At the LAK on r2SCAN geometries level, a Ga atom (neighbours O at 1.81, 1.84, 1.85 and 1.91 Å; nearest metal Ga at 3.12 Å; 2.4 Å from the defect) at interstitial H (charge +1; as a hydroxyl; nearest metals Ga at 2.3 Å, Ga at 2.4 Å, Ga at 2.4 Å, Ga at 2.8 Å and Ga at 3.0 Å) in amorphous-phase Ga2O3 (remark: such values missed their lab check; a learned potential made the glass) shows a C_Q (e²qQ/h) of ⁷¹Ga of 15.3 MHz and an asymmetry η_Q of the quadrupole coupling tensor of 0.67.
At the r²SCAN level, a Ga atom (bonded to 5 O at 1.85 to 2.07 Å) in amorphous-phase InGaZnO4 (sample 2, generated by quenching, no defect introduced) (remark: such values missed their lab check; a learned potential made the glass; the sign means little, as η is near 1) shows a C_Q (e²qQ/h) of ⁷¹Ga of -21.8 MHz and an asymmetry η_Q of the quadrupole coupling tensor of 0.92.
At the LAK on r2SCAN geometries level, a Ga atom (bonded to 4 O at 1.83 to 1.87 Å) in a-In-Ga-O (cation ratio In:Ga = 3:1) (sample 1, generated by quenching, no defect introduced) (remark: such values missed their lab check; a learned potential made the glass) shows a C_Q (e²qQ/h) of ⁷¹Ga of 23.5 MHz.
At the r²SCAN level, a Ga atom (bonded to 4 O; 2.65 Å from the defect) at an O vacancy (charge +2; the missing O was bonded to 3 Ga; nearest metals Ga at 2.1 Å, Ga at 2.6 Å, Ga at 2.7 Å, Ga at 3.1 Å and Ga at 3.4 Å) in amorphous In-Ga oxide (In:Ga = 1:5) (remark: such values missed their lab check; a learned potential made the glass; includes a lasting rearrangement of the glass) shows a C_Q (e²qQ/h) of ⁷¹Ga of 14.4 MHz and an asymmetry η_Q of the quadrupole coupling tensor of 0.75.
According to LAK on r2SCAN geometries, a Ga atom (bonded to 6 O at 1.92 to 2.07 Å) in amorphous In-Ga-Zn-O (In:Ga:Zn = 1:4:1) (sample 1, generated by quenching, no defect introduced) (remark: such values missed their lab check; a learned potential made the glass) has a C_Q (e²qQ/h) of ⁷¹Ga of -9.5 MHz.
According to r²SCAN, a Ga atom (bonded to 5 O; 2.38 Å from the defect) at interstitial H (charge +1; as a hydroxyl; nearest metals Zn at 2.4 Å, Ga at 2.4 Å, Ga at 2.5 Å, Ga at 2.5 Å and Zn at 2.6 Å) in amorphous In-Ga-Zn oxide (In:Ga:Zn = 1:3:6) (remark: such values missed their lab check; a learned potential made the glass; includes a lasting rearrangement of the glass; the sign means little, as η is near 1) has a C_Q (e²qQ/h) of ⁷¹Ga of -16.5 MHz and an asymmetry η_Q of the quadrupole coupling tensor of 0.90.
According to LAK on r2SCAN geometries, a Ga atom (bonded to 5 O; 3.14 Å from the defect) at interstitial H (charge +1; as a hydroxyl; nearest metals Zn at 2.4 Å, In at 2.5 Å, In at 2.8 Å, Ga at 2.9 Å and Zn at 2.9 Å) in amorphous In-Ga-Zn-O (In:Ga:Zn = 1:3:2) (remark: such values missed their lab check; a learned potential made the glass; the sign means little, as η is near 1) has a C_Q (e²qQ/h) of ⁷¹Ga of -19.4 MHz.